| Formula | System | Theory | Theoretical E_gap [eV] |
|---|---|---|---|
| NbAsP | slab cut parallel to the (100) plane, with a thickness of about 8 Å, orientation given in the ordered crystal's own axes | optB86b-vdW | 0.00 |